DFT results

LAK gives BaCa3Pd [Pm-3m, cubic] (remark: doubtful) a density of states within about 0.2 eV of the Fermi level of 0.796 states/eV per atom.
r²SCAN predicts that LuCo2Ge2 [I4/mmm, tetragonal] (+3% uniaxial strain along [001]) has a lattice constant a of 3.845 Å, a lattice constant c of 10.29 Å, a density of 9.561 g/cm³, a mean distance to the nearest neighbour of 2.448 Å, a shortest distance from Ge to its first shell of neighbours of 2.307 Å and a longest distance from Ge to its first shell of neighbours of 2.595 Å.